Calculations on TiTaO4 (space group I41md, tetragonal) with r²SCAN+U yield an enthalpy of formation of -3.24 eV per atom.